compound, space group, functional, result
Mg2RhSi, P63/mmc, r2SCAN, R at λ = 450 nm 55 %; R at λ = 550 nm 56 %; R at λ = 633 nm 51 %; R at λ = 650 nm 51 %
Ti3Ni2Zn3, P-62m, r2SCAN, mean Bader effective charge Q_B of Ti 1.36 e; mean Bader effective charge Q_B of Ni -1.33 e; mean Bader effective charge Q_B of Zn -0.47 e
InZn2IrBa, "P4/mmm, No. 123", r2SCAN, DOS at the Fermi level 0.44 per eV per atom
NbNi3Pd2, Cmmm, r2SCAN, average Bader volume of Nb 12.2 Å^3; average Bader volume of Ni 11.7 Å^3; average Bader volume of Pd 15.5 Å^3
InZnCa6, "I4/mmm, No. 139", r2SCAN, shear elastic modulus 16.4 GPa; Young's modulus (Y) 40.2 GPa; Poisson coefficient 0.22; density ρ 2.52 g/cm^3; inverse volume compressibility 24.1 GPa; elastic anisotropy index Aᵁ 0.73
AuCu3-type Pd3Pu, "Pm-3m, No. 221", r2SCAN, EFG V_zz (Pd) -11.8 ×10²¹ V/m²; (V_xx − V_yy)/V_zz at the Pd site 0.00; absolute value of eQV_zz/h at the palladium nucleus 189 MHz; highest ν_NQR(Pd) 56.7 MHz
Ba2LaUO6, I4/m, HSE06, maximum magnitude of the atomic-sphere moment μ(U) 0.88 μ_B
AuSn2, Pbca, r2SCAN, "colour parameter L* 87; a* coordinate in CIELAB color space 0.00; CIE 1976 b* coordinate -1; CIE 1976 a,b chroma 1"
ZrNiPtZn, F-43m, r2SCAN, plasma energy ħω_p 3.12 eV; Fermi-surface rms average of v_F 3.76 ×10⁵ m/s; resistivity–mean free path product (ρλ) 19.8 ×10⁻¹⁶ Ω m²
Cd3O2F2, "P21/c, No. 14", r2SCAN, 4d orbital population per Cd atom (occupied states) 9.9; normalized first moment of the occupied Cd 4d projected density of states about the VBM -6.18 eV; 2p orbital population per O atom (occupied states) 5.3; normalized first moment of the occupied O 2p projected density of states about the VBM -1.54 eV; 2p orbital population per F atom (occupied states) 5.8; normalized first moment of the occupied F 2p projected density of states about the VBM -3.29 eV
C8H7NO6, "P21/m, No. 11", r2SCAN+rVV10, m_e* 2.20 m₀
CuHfGe2, "P4/nmm, No. 129", r2SCAN, ρ × λ (worst axis) 20.8 ×10⁻¹⁶ Ω m²
V2Zr2C3, "C2/m, No. 12", r2SCAN, mean atomic volume 12.4 Å³ per atom
ZrSc2N2, "Immm, No. 71", r2SCAN, unscreened Drude plasma frequency ħω_p 4.09 eV; smallest principal value of unscreened ħω_p 2.33 eV; ħω of the lowest plasmon 13.82 eV; plasmonic quality factor −ε_1/ε_2 at 633 nm 0.16; solar absorptance at zero transmittance 49 %; T_lum (film thickness 10 nm) 41 %
La2Rh3, Cmce, r2SCAN, unscreened Drude plasma frequency ħω_p 2.86 eV; smallest principal value of unscreened ħω_p 1.86 eV; ħω of the lowest plasmon 10.11 eV; solar absorptance at zero transmittance 42 %; T_lum (film thickness 10 nm) 18 %; spectral width of the indefinite-permittivity range 0.00 eV
SnPt2Ti2Ge, "Pm, No. 6", r2SCAN, 5p orbital population per Sn atom (occupied states) 3.1; normalized first moment of the occupied Sn 5p projected density of states about the VBM -2.94 eV; 4s orbital population per Ge atom (occupied states) 1.5; normalized first moment of the occupied Ge 4s projected density of states about the VBM -8.74 eV; 4p orbital population per Ge atom (occupied states) 3.2; normalized first moment of the occupied Ge 4p projected density of states about the VBM -3.03 eV
Sn2Fe3Ge, "P6/mmm, No. 191", r2SCAN, mean atomic volume 17.3 Å³ per atom
NbSc2UC4, "P2/m, No. 10", r2SCAN, EFG V_zz (Nb) -6.70 ×10²¹ V/m²; (V_xx − V_yy)/V_zz at the Nb site 0.29; absolute value of eQV_zz/h at the niobium nucleus 51.8 MHz; highest ν_NQR(Nb) 8.58 MHz
ZnBiBaF7, "P21/c, No. 14", r2SCAN, r2SCAN band gap without spin-orbit coupling 5.73 eV
BeLi4F6, "Cc, No. 9", r2SCAN, EFG V_zz (Be) 0.083 ×10²¹ V/m²; (V_xx − V_yy)/V_zz at the Be site 0.65; absolute value of eQV_zz/h at the beryllium nucleus 0.106 MHz; highest ν_NQR(Be) 0.057 MHz
Sc2Pd2Ag, P4/mbm, r2SCAN, ΔH_f -0.70 eV per atom
(C4H10N2)(C6H6O2), "P-1, No. 2", r2SCAN+rVV10 shifted to the HSE06 gap, direct absorption edge (α = 1 μm⁻¹) 4.18 eV; calculated onset energy in excess of the band gap E_g 0.03 eV; direct absorption edge (α = 10 μm⁻¹) 4.19 eV; α_direct at λ = 589 nm 0.00 per μm; ideal PCE at 0.5 μm absorber thickness (direct transitions only) 0.0 %
C6H4Cl5NSTe2, "P-1, No. 2", r2SCAN+rVV10, absolute value of eQV_zz/h at the sulfur nucleus 16.3 MHz; highest ν_NQR(S) 8.31 MHz
RhFeHf2, "Fm-3m, No. 225", r2SCAN, imaginary dielectric function ε_2 (interband only) at 0.5 eV 54; imaginary dielectric function ε_2 (interband only) at 0.75 eV 34; imaginary dielectric function ε_2 (interband only) at 1 eV 24; imaginary dielectric function ε_2 (interband only) at 1.25 eV 22; imaginary dielectric function ε_2 (interband only) at 1.5 eV 23; imaginary dielectric function ε_2 (interband only) at 2 eV 23